PBE+U predicts that KMnHfF7 [Cmcm] has a lattice constant a of 6.729 Å, a lattice constant b of 10.95 Å and a lattice constant c of 8.306 Å.
DFT-PBEsol gives rock-salt AgBr [Fm-3m] (biaxially strained by -0.5% in the (111) plane) a lattice constant a of 5.670 Å, a density of 6.842 g/cm³, a mean distance to the nearest neighbour of 2.835 Å, a shortest distance from Ag to its first shell of neighbours of 2.835 Å, a longest distance from Ag to its first shell of neighbours of 2.835 Å and a strain normal to the (111) plane of 0.775 %. As measured, unstrained AgBr (Fm-3m) has a density of 6.48 g/cm³ (298 K). As measured, unstrained AgBr (fcc, Fm-3m) has a = 5.77 Å.